Computed values

- pristine m-HfO₂(001), ordered monolayer of the amine C4H11N (R-NH2 → RNH2*, R = butyl), 2-molecule cell, 2.53 molecules/nm²: r²SCAN+rVV10 on rev-vdW-DF2 geometries (remark: this kind of calculation missed its lab check; such changes were mostly too negative; includes a rearrangement of the surface) coating-induced vacuum level shift without band bending -1.89 eV
- amorphous InGaZnO4 of low density (5.53 g/cm³), Ga atom (bonded to 4 O; 3.60 Å from the defect) at interstitial H (charge +1; as a hydroxyl; nearest metals In at 2.6 Å, In at 2.6 Å, In at 2.7 Å, Ga at 2.8 Å and Ga at 2.8 Å): r2SCAN (remark: such values missed their lab check; a learned potential made the glass; includes a lasting rearrangement of the glass) C_Q (e²qQ/h) of ⁷¹Ga -25.0 MHz, quadrupole asymmetry parameter η 0.38